Computed values

La₅Pt₂ (C2/c)
functional: r2SCAN meta-GGA
logarithmic volume derivative of the magnetic moment: 16.6
modulus of hydrostatic compression: 36.6 GPa